Simulation summary

formula; case; functional; remark; initial-state In 1s core-level binding energy shift relative to the In average in the defect-free film [eV]; initial-state In 1s core-level shift (CLS) from the same atom's binding energy in the pristine structure [eV]
melt-quenched amorphous InGaZnO₄ (quench rate 3 K/ps); "In atom (bonded to 5 O; to 6 O without the defect; 3.52 Å from the defect) at an O vacancy holding one H (charge -1; as H on metal; the missing O was bonded to 2 In and 1 Ga; nearest metals Ga at 1.7 Å, In at 1.8 Å, In at 2.2 Å, Ga at 3.3 Å and Zn at 3.5 Å)"; DFT-r2SCAN; "not checked against measurements; a learned potential made the glass; it may ionize in a larger cell; metals trap two of the electrons, and in HSE06 such forms are almost never as stable as charge +1; without the cell's charged background, about 0.2 eV higher per unit of positive charge; with the core hole its sign may differ"; -0.11; 0.01